With HSE06, we obtain for O on N's site in Si2N2O (space group Cmc21) (net spin 1 μB at charge -2 and 0 μB at charge -3) (remark: one charge is never the lowest (negative U); such energies were too low in their lab check) a vertical photoionisation energy for electron release from charge state -3 of 2.40 eV and an E_em for hole capture at q = -3 (vertical, if radiative) of 4.19 eV. Calculations on the (W_In–F_O) defect complex in InGaZnO4 (space group P2/m) (ordered cations, In site: 6 O, ⟨d⟩ = 2.19 Å, O site: 1 Ga + 3 In, ⟨d⟩ = 2.15 Å, M = 1 μB (q = +3) and 2 μB (q = +2)) with r²SCAN (remark: the pair isn't bound at some charges; such energies were too low in their lab check) yield a vertical photoionisation energy for electron release from charge state +2 of 1.17 eV and an E_em for hole capture at q = +2 (vertical, if radiative) of 0.62 eV. Calculations on N on O's site next to interstitial F in α-quartz SiO2 (space group P3221) (net spin 0 μB at charge 0 and 1 μB at charge -1) with HISS (remark: a lower electronic state was found; such values missed their lab check) yield a vertical photoionisation energy for electron release from charge state -1 of 7.83 eV and an E_em for hole capture at q = -1 (vertical, if radiative) of 1.14 eV. Calculations on the point defect Ba_Zr in monoclinic ZrO2 (space group P21/c) (total spin moment of 1 μB in the +1 charge state and 0 μB in the 0 charge state) with HISS (remark: the same atoms are lower as another defect; the host also self-traps holes; such values missed their lab check) yield a vertical optical ionization energy, hole to the valence band, initial charge state +1 of 2.72 eV. With HISS, we obtain for the point defect Hf_Ga in GaP (total spin moment of 1 μB in the 0 charge state and 2 μB in the -1 charge state) (remark: such values missed their lab check) a vertical photoionisation energy for electron release from charge state -1 of 0.19 eV, an E_em for hole capture at q = -1 (vertical, if radiative) of 2.35 eV and a vertical optical ionization energy, hole to the valence band, initial charge state 0 of 2.49 eV. Calculations on the (H_i–Ti_Al) defect complex in AlN (total spin moment of 1 μB in the +1 charge state and 0 μB in the 0 charge state, with a metastable structure in the 0 charge state) with HSE06 (remark: one charge is never the lowest (negative U); a lower electronic state was found; such energies were too low in their lab check) yield a vertical photoionisation energy for electron release from charge state 0 of 1.66 eV and an E_em for hole capture at q = 0 (vertical, if radiative) of 3.93 eV. With HISS, we obtain for La on Zr's site in HfZrO4 (space group Pc) (net spin 2 μB at charge +1 and 1 μB at charge 0) (remark: the same atoms are lower as another defect; the host also self-traps holes; such values missed their lab check) a vertical optical ionization energy, hole to the valence band, initial charge state +1 of 2.45 eV. Calculations on interstitial H next to interstitial O in bixbyite In2O3 (space group Ia-3) (net spin 1 μB at charge +2 and 0 μB at charge +1, in a metastable form at charge +1) with HSE06 (remark: the pair isn't bound at some charges; the host also self-traps holes; such energies were too low in their lab check) yield a vertical optical ionization energy, hole to the valence band, initial charge state +2 of 2.22 eV. Calculations on the (H_i–Ti_Hf) defect complex in monoclinic HfO2 (total spin moment of 1 μB in the -2 charge state and 2 μB in the -3 charge state) with HSE06 (remark: the pair isn't bound at some charges; such energies were too low in their lab check) yield a vertical photoionisation energy for electron release from charge state -3 of 1.20 eV. With HSE06, we obtain for Ni on Y's site in cubic Y2O3 (space group Ia-3) (on the Y site with 6 O neighbours at a mean 2.28 Å, net spin 2 μB at charge -1 and 1 μB at charge -2, in a metastable form at charge -2) (remark: such energies were too low in their lab check) a vertical photoionisation energy for electron release from charge state -2 of 2.75 eV. With DD-r2SCAN, we obtain for the point defect Tc_Ti in rutile TiO2 (space group P42/mnm) (total spin moment of 3 μB in the 0 charge state and 2 μB in the -1 charge state) (remark: depends on the cell's size; such values missed their lab check) a vertical photoionisation energy for electron release from charge state -1 of 1.29 eV. Calculations on the (Cl_C–As_Si) defect complex in 4H-SiC (on the hexagonal C and hexagonal Si sites, net moment 0 μB at charge 0 and 1 μB at charge -1) with DD-r2SCAN (remark: a lower electronic state was found; depends on the cell's size; such values missed their lab check) yield a vertical photoionisation energy for electron release from charge state -1 of 1.02 eV and an E_em for hole capture at q = -1 (vertical, if radiative) of 2.48 eV. Calculations on the (H_i–C_N) defect complex in beta-Si3N4 (space group P63/m) (N site, CN = 3 (Si), d_avg = 1.74 Å, M = 1 μB (q = -1), 0 μB (q = -2), metastable at q = -1) with HISS (remark: one charge is never the lowest (negative U); the pair isn't bound at some charges; such values missed their lab check) yield a vertical photoionisation energy for electron release from charge state -2 of 4.36 eV and an E_em for hole capture at q = -2 (vertical, if radiative) of 2.26 eV. Calculations on Fe on La's site in hexagonal La2O3 (space group P-3m1) (net spin 7 μB at charge +2 and 6 μB at charge +1) with r²SCAN (remark: the spin is unsure; the host also self-traps holes; such energies were too low in their lab check) yield a vertical optical ionization energy, hole to the valence band, initial charge state +2 of 0.91 eV. Calculations on the (Ge_Ga–F_N) defect complex in GaN (total spin moment of 0 μB in the +3 charge state and 1 μB in the +2 charge state) with DD-r2SCAN (remark: one charge is never the lowest (negative U); the pair isn't bound at some charges; such values missed their lab check) yield a vertical photoionisation energy for electron release from charge state +2 of 3.48 eV and an E_em for hole capture at q = +2 (vertical, if radiative) of 0.21 eV. Calculations on the point defect Se_O in β-Ga2O3 (O site, CN = 3 (Ga), d_avg = 1.91 Å, M = 0 μB (q = +4), 1 μB (q = +3), metastable at q = +4) with DD-r2SCAN (remark: it has rearranged away from the named sites; a lower electronic state was found; one charge is never the lowest (negative U); an unsure charge correction; the host also self-traps holes; such values missed their lab check) yield a vertical optical ionization energy, hole to the valence band, initial charge state +4 of 4.37 eV. With HSE06, we obtain for the (Cl_i–Sn_Si) defect complex in Si (total spin moment of 0 μB in the +1 charge state and 1 μB in the 0 charge state) (remark: the pair isn't bound at some charges; depends on the cell's size; such energies were too low in their lab check) a vertical photoionisation energy for electron release from charge state 0 of 0.13 eV and an E_em for hole capture at q = 0 (vertical, if radiative) of 1.01 eV. With DD-r2SCAN, we obtain for the point defect Rh_i in GaAs (total spin moment of 1 μB in the 0 charge state and 0 μB in the -1 charge state) (remark: such values missed their lab check) a vertical photoionisation energy for electron release from charge state -1 of 0.71 eV and an E_em for hole capture at q = -1 (vertical, if radiative) of 0.64 eV. Calculations on the point defect Pd_Ge in rutile GeO2 (space group P42/mnm) (total spin moment of 0 μB in the 0 charge state and 1 μB in the -1 charge state) with HSE06 (remark: such energies were too low in their lab check) yield a vertical photoionisation energy for electron release from charge state -1 of 1.93 eV and an E_em for hole capture at q = -1 (vertical, if radiative) of 1.84 eV. Calculations on the point defect N_B in BN (space group F-43m) (total spin moment of 1 μB in the -1 charge state and 0 μB in the -2 charge state, with a metastable structure in the -2 charge state) with HISS (remark: such values missed their lab check) yield a vertical photoionisation energy for electron release from charge state -2 of 1.54 eV and an E_em for hole capture at q = -2 (vertical, if radiative) of 5.11 eV. With HISS, we obtain for the point defect H_i in 2H-MoS2 (total spin moment of 1 μB in the 0 charge state and 0 μB in the -1 charge state) (remark: one charge would lose its carrier to a band; such values missed their lab check) a vertical photoionisation energy for electron release from charge state -1 of 0.10 eV and an E_em for hole capture at q = -1 (vertical, if radiative) of 1.23 eV. With r²SCAN, we obtain for the point defect Ti_C in C (space group Fd-3m) (total spin moment of 0 μB in the 0 charge state and 1 μB in the -1 charge state) (remark: such energies were too low in their lab check) a vertical photoionisation energy for electron release from charge state -1 of 0.77 eV and an E_em for hole capture at q = -1 (vertical, if radiative) of 3.59 eV.